DFT results

Pd₃In (Pmmn); BLYP; DOS within ~0.2 eV of EF 0.371 states/eV per atom
BaCdAu₂Ga (I4̄m2); r2SCAN+D3(BJ)-ATM+SOC; DOS within ~0.2 eV of EF 0.471 states/eV per atom
La₂NiP₂ (I4/mmm), biaxial ε∥ = +3%, (100) plane; DFT (r2SCAN); DOS within ~0.2 eV of EF 0.267 states/eV per atom; total energy per atom referenced to zero strain 17.27 meV/atom; average in-plane normal stress (+ tensile, − compressive) 3.599 GPa
ZnLi₃ (I4/mmm); DFT (r2SCAN); DOS within ~0.2 eV of EF 0.367 states/eV per atom; mean Fermi velocity ⟨vF⟩ 8.928 10⁵ m/s; direction-averaged ωp 7.042 eV; Drude ħω_p (ab-plane component) 7.072 eV; c-axis unscreened plasma energy 6.982 eV; ⟨ρλ⟩ (orientational average) 9.332 10⁻¹⁶ Ω m²
ordered Mo₀.₃₇₅W₀.₆₂₅ (I4̄m2); r2SCAN+SOC; DOS within ~0.2 eV of EF 0.446 states/eV per atom
IrNiCuAl (F-43m), on the lattice of IrPtCuAl; WC; DOS within ~0.2 eV of EF 0.533 states/eV per atom; mean Fermi velocity ⟨vF⟩ 4.002 10⁵ m/s; largest atomic spin magnetic moment 0.000 Bohr magnetons
ordered AlSb₀.₅As₀.₅ (P4/mmm); DFT (LDA); DOS within ~0.2 eV of EF 0.526 states/eV per atom; mean Fermi velocity ⟨vF⟩ 6.284 10⁵ m/s
CuAg (P6/mmm), fixed CuIn cell; SOGGA; DOS within ~0.2 eV of EF 0.324 states/eV per atom